HFeSe2(100) surface (Pnma), film 17.9 angstroms in thickness | SevenNet-0 (machine-learned potential) | γ_surf 0.2 J m⁻²
Ga6WTi(010) surface (C2/m), film 3.8 angstroms in thickness | DFT-PBE | γ_surf 1.3 J m⁻²
cubic TiH2(111) surface, film 7.7 angstroms in thickness | SevenNet-l3i5 (machine-learned potential) | γ_surf 0.8 J m⁻²
SnIn4(010) surface (C2/m), film 7.1 angstroms in thickness | DFT-PBE | γ_surf 0.3 J m⁻²